Simulation summary

Formula & Case & Method & Remark & net energy cost per swap of 3 O in the bare film for 2 N, supplied by NH$_3$ with loss of H$_2$O (negative if downhill) [eV] & IE shift vs. bare film (from bulk E$_v$, avg. of both faces) [eV] \\
\hline
free-standing HfO$_2$ slab (parent phase: polar orthorhombic Pca21, orientation: (010), cation layers: 6) & polar axis c, with 1 × (3 O replaced by 2 N) on each face per 26 Å² cell & one-shot HSE06 on r2SCAN+rVV10 orbitals and geometries & not checked against measurements; the bare film is only metastable & 4.546 & -0.29 \\